Computed values

With rVV10, we obtain for Li2MoBr6 (R-3) (remark: without LO-TO splitting) a highest phonon wavenumber at q = 0 (without LO–TO splitting) of 272 cm-1.
With PET-OMAD-S (machine-learned potential), we obtain for cubic ordered K1.75Na0.25Se (P-43m) a formation energy per atom of -1.07 eV per atom.
With rVV10, we obtain for trigonal Hf1 Mo4 Se9 Te1 (P3m1) a formation energy per atom of -0.44 eV per atom.
Calculations on moganite (silicon dioxide) with DFT (r2SCAN) yield a minimum optical phonon frequency ω_min at the Γ point (imaginary modes negative) of 62.75 cm-1, an average high-frequency dielectric constant of 2.374 and a directionally averaged long-wavelength refractive index of 1.541. As measured, SiO2 (amorphous) has an electronic permittivity of 2.13. As measured, SiO2 (quartz, P3121) has a refractive index of 1.553 (at 589.3 nm, 293 K).